DFT-r2SCAN run on Sc2GeTe4(100) surface (No. 12) finished: surface energy = 0.11 J/m²